Compound & Symmetry & System & Method & Remark & Result \\
\hline
vacancy-compensated Ca-doped Pca2₁ HfO2, Ca on 3.12% of cation sites and vacancies on 1.56% of O sites & - & -1% biaxially strained (111) film, disorder represented by a single Hf31CaO63 SQS, concerted polarization flip, polar and spacer layers exchanging roles & r2SCAN & not checked against measurements & switching barrier E_b 71.4 meV per formula unit; E_reversed − E_initial (dopants fixed in place) 21.7 meV per formula unit; P_s along c (ΔP/2) 50.0 μC cm⁻² \\
freestanding (100)-oriented HfO2 thin film 6 cation layers thick, cut from the ferroelectric orthorhombic Pca2_1 phase & - & ε_biaxial = -1.5%, bare slab, polar axis ∥ [001] & r²SCAN+rVV10 & not checked against measurements & ⟨d_bond⟩ in cation layer 1 from the surface (both faces averaged) 2.035 Å; ⟨d_bond⟩ in cation layer 2 from the surface (both faces averaged) 2.100 Å; ⟨d_bond⟩ in cation layer 3 from the surface (both faces averaged) 2.112 Å \\
pristine am-InGaZnO4 surface & - & Ru atom (bonded to 10 C, and to Zn of the surface) of intact adsorbed Ru(EtCp)2, at a coverage of 0.86/nm² & r²SCAN+rVV10 & one small patch, and a learned potential made the glass; a bond of the surface opens & length of the shortest ruthenium–carbon bond 2.16 Å; length of the longest ruthenium–carbon bond 2.23 Å; adsorbate–surface Ru–Zn bond length 2.52 Å; Δz above the uppermost heavy atom of the adsorbate-free surface 1.6 Å \\
reaction SiH3* → SiH2* + H* on Si-terminated ZrSi2(021) (axes c < a < b) & - & - & RPBE//rev-vdW-DF2 & not checked against measurements & surface reaction energy ΔE, each adsorbate in its own cell -0.21 eV \\
an SnS-type monolayer of GeS & - & at +4% biaxial strain, relaxed from a polar start & LDA & not checked against measurements & armchair lattice constant 4.123 Å; unit-cell length along the zig-zag direction 3.864 Å; vertical distance between the topmost and bottommost atoms 2.41 Å; polar displacement of the metal atoms along the armchair direction 0.440 Å; in-plane polarization P_2D 375 pC/m; cation effective charge over the full polar displacement 4.2 e \\
α-cristobalite SiO2(101) with 2.4 OSiMe3 and 2.4 OH per nm² & - & C atom (in C3H6O2; bonded to 2 H and 2 C) of reacted EtCOOH (turned into C4H9O2 (with CH3 from the slab, on Si)), coverage 0.61 per nm² & HSE06 ΔSCF on r²SCAN+rVV10 geometries & not checked against measurements; one of several forms of this termination; other products may be lower & core-level C 1s binding-energy shift (relative to C bonded to 2 H and 2 C in gaseous EtCOOH) -2.03 eV \\
clean Si(001)-2×1 & - & band of the scissor of BH2 bonded to two Ge (one mode per cell) at the reacting site after the step BH3(g) → BH2* + H* (at the two atoms of one dimer (bare Ge and bare Ge)), 2.4 nm² cell & r²SCAN+rVV10 & the product may have lower forms & harmonic wavenumber 1078 cm⁻¹; harmonic wavenumber with deuterium substituted for hydrogen 814 cm⁻¹ \\
clean Ru(0001) surface & - & reaction [C4H9S]* + Ru(tmm)(CO)3 → [C4H9S]Ru(tmm)(CO)2* + CO (Ru(tmm)(CO)3 = tricarbonyl(trimethylenemethane)ruthenium) at a full inhibitor layer of butanethiol (bound by BuSH → C4H9S* + ½ H2; 5.7 per nm²), less one molecule per cell,, 1.57 nm² surface unit cell & r²SCAN+rVV10 & not checked against measurements; from a constrained structure, not a true saddle; the true top may be higher & energy of the transition state with respect to the separated reactants 1.06 eV; activation energy from the adsorbed state 1.58 eV \\
prereaction complex for gas-phase formation of Mo(C2H5)I(CO)5 from Mo(CO)5 and CH3CH2I by oxidative addition (OA) & - & spin singlet & ωB97M-V//ωB97X-D3(BJ) & not checked against measurements & ΔH(298 K) relative to separated reactants -93.0 kJ/mol \\
germanium (Ge) & Fd-3m, cubic & ordered alloy with Sn on 1 of 8 Ge sites, cell formula Ge7Sn, SG P-43m, charge 0, tensile axis [111], other σ_ij = 0 & r2SCAN & - & interatomic distance for the most elongated Ge–Ge neighbor pair under 12.5% tensile strain 2.742 Å; interatomic distance for the most elongated Ge–Ge neighbor pair under 15% tensile strain 2.817 Å; interatomic distance for the most elongated Ge–Ge neighbor pair under 17.5% tensile strain 2.900 Å; interatomic distance for the most elongated Ge–Ge neighbor pair under 20% tensile strain 2.985 Å \\
bare W(100) & - & one impact of a neutral 8 eV He atom, incident along the normal, on a line that passes 1.45 Å from W at the top and 1.35 Å from W 1.5 Å below the top, slab at 0 K, depths below the host's highest atom, negative above it & r²SCAN molecular dynamics & one trajectory, not a mean & potential energy change at 152.8 fs 1.62 eV \\
wurtzite Al0.67Sc0.33N with Ti on 12.5% of the cation sites and compensating vacancies on 4.17% of the cation sites & - & stress-free, one quasi-random Al24Sc16Ti6N48 cell & r²SCAN+rVV10 & this method missed its lab check & electromechanical coupling factor kt² 33.8 % \\
isolated neutral Nb–Cd atom pair & - & lowest state found, referenced to the free atoms & scalar-relativistic ωB97M-V & not checked against measurements & interaction energy at a separation of 2.2 Å 1.607 eV; interaction energy at a separation of 2.4 Å 0.447 eV; interaction energy at a separation of 2.6 Å -0.054 eV; interaction energy at a separation of 2.8 Å -0.279 eV \\
wurtzite AlN doped with 8.33% In on the cation sites & - & (0001) film, +2% biaxial strain, one Al44In4N48 SQS, single-domain & PBEsol & not checked against measurements & elastic stiffness constant C11 326 GPa; elastic stiffness constant C12 107 GPa; elastic stiffness constant C13 103 GPa; elastic stiffness constant C33 291 GPa; elastic stiffness constant C44 109 GPa \\
barium titanate (BaTiO3) & P4mm, tetragonal & tetragonal perovskite structure, in tension along [110], other stresses relaxed & r2SCAN & in r2SCAN the structure is unstable, or nearly so, even before it's strained & ε_trans along [001] at ε_axial = +30% -8.5 %; ε_trans along [001] at ε_axial = +32.5% -8.7 %; ε_trans along [001] at ε_axial = +35% -8.9 %; ε_trans along [001] at ε_axial = +37.5% -9.0 %; ε_trans along [001] at ε_axial = +40% -9.3 %; ε_trans along [001] at ε_axial = +42.5% -9.3 % \\
Sn-doped orthorhombic Pbcn ZrO2 with 37.5% of cation sites doped & - & stress-free, Zr20Sn12O64 SQS supercell, one configuration & PBEsol & not checked against measurements; the monoclinic phase is strongly distorted & relative energy (monoclinic phase = 0) 20.8 meV per formula unit \\